Crystal & Space group & System & expt. & Functional & Remark & Result \\
\hline
Al$_{5}$N$_{3}$As$_{2}$ & I4/mmm & - & - & hybrid DFT (HSE06) & - & mean density of states in a window of roughly ±0.2 eV centred on E$_{F}$ 0.090 states/eV per atom \\
cadmium iron germanide Cd$_{2}$Fe$_{3}$Ge & R$\bar{3}$m & - & - & DFT-PBEsol & - & net spin moment 1.02 Bohr magnetons per atom \\
strontium silver oxide SrAgO$_{2}$ & Cmmm & - & - & MACE-MPA-0 (machine-learned potential) & - & bulk modulus K 79 GPa \\
Sc2Ni2Se7 & Fd-3m & - & - & hybrid DFT (HSE06) & - & calculated electronic band gap 0.00 eV \\
Mn3Pt5 & P2/m & +1% biaxial strain in the (001) plane & - & hybrid DFT (HSE06) & - & mean density of states in a window of roughly ±0.4 eV centred on E$_{F}$ 0.362 states/eV per atom; max. atomic spin moment m$_{s}$ 4.321 Bohr magnetons \\
Ba$_{2}$GdSbO$_{6}$ & Fm$\bar{3}$m & - & - & DD-r²SCANH & - & max. atomic spin moment m$_{s}$ 6.795 Bohr magnetons \\
ordered In$_{0.5}$Ga$_{0.5}$As & Imma & - & - & OFR2 & doubtful: it includes the strain energy of another functional's geometry & formation enthalpy -0.07 eV per atom \\
Ta2Ge & I4/mmm & - & - & hybrid DFT (HSE06) & - & volume 17.0 A^3/atom \\
intermetallic Ni$_{2}$Cu$_{3}$ & Immm & - & - & DFT-PBEsol & - & bulk modulus K 193 GPa \\
Sn$_{3}$Ge$_{3}$SeS$_{3}$Te$_{2}$ & P1 & P1 ordering, 38% unlike pairs & - & DFT (LDA) & doubtful: it includes the strain energy of another functional's geometry & formation enthalpy -0.32 eV per atom \\
potassium titanium nitride K$_{2}$TiN$_{2}$ & P$\bar{3}$m1 & -2.4% (0001) biaxial strain & - & rev-vdW-DF2 & - & mean density of states in a window of roughly ±0.2 eV centred on E$_{F}$ 0.428 states/eV per atom; strain energy 12.10 meV atom⁻¹; direction-averaged in-plane stress σ$_{ip}$ (positive for tension) -4.764 GPa \\
Bi$_{5}$GeS$_{4}$ & I4/m & - & - & SevenNet-l3i5 (machine-learned potential) & without LO-TO splitting & highest-frequency Γ mode without LO–TO splitting 168 cm-1 \\
ScOI & P2/c & on the lattice of FeOI & - & rVV10 & - & nearest-neighbor distance averaged over all atoms 2.297 angstrom; mean Sc-site bond distance (CN = 4) 2.094 angstrom \\
C$_{3}$H$_{5}$NTe$_{2}$ & P$\bar{1}$ & pressurized to 4 GPa & - & PBEsol+D3 & - & calculated electronic band gap 1.24 eV \\
CmS2 & P21/m & - & - & PBEsol+D4 & - & volume 18.9 A^3/atom \\
hexagonal La2O3 & P-3m1 & - & band gap = 6.0 eV (approximate) & hybrid DFT (HSE06) & - & calculated electronic band gap 5.31 eV \\
hafnium platinum sulfide Hf$_{2}$PtS$_{6}$ & P$\bar{3}$m1 & - & - & r²SCAN+D3(BJ) & - & hole eff. mass (directional harmonic avg.) 0.966 m0; isotropic shear modulus μ (Hill approximation) 30.30 GPa; Hill Young's modulus E$_{H}$ 73.80 GPa; second-order elastic constant C$_{11}$ 170.2 GPa; second-order elastic constant C$_{12}$ 37.49 GPa \\
intermetallic MnCo$_{2}$Sn & Fm$\bar{3}$m & uniaxial strain ∥ [110]: +3%, transverse dimensions constant & - & hybrid DFT (HSE06) & - & calculated electronic band gap 0.00 eV \\
vanadium zinc tin carbide V$_{4}$ZnSnC$_{2}$ & P$\bar{6}$m2 & - & - & RPA@r²SCAN & - & formation enthalpy -0.38 eV per atom \\
ordered BaMg$_{0.75}$Zn$_{0.25}$ & P4/mmm & - & - & DFT-PBEsol & - & formation enthalpy -0.08 eV per atom \\
La2AsN & R-3m & - & - & DFT-PBEsol & - & calculated electronic band gap 0.00 eV \\
GaAs$_{5}$Se$_{6}$Te$_{3}$ & P3m1 & +3% (0001) biaxial strain & - & evGW0@r²SCAN & - & calculated electronic band gap 0.48 eV \\
tin zirconium vanadium telluride SnZrVTe$_{6}$ & Cm & - & - & r²SCAN+rVV10 & - & net spin moment 0.16 Bohr magnetons per atom \\
Ti2Co3Ni2Al3 & P4mm & at 6 GPa & - & DFT-PBEsol & - & optical reflectivity at a wavelength of 589 nm 50.01 %; refractive index at 589 nm 3.115; extinction coefficient at 589 nm 2.827; refractive index at 193 nm 1.577; extinction coefficient at 193 nm 2.291 \\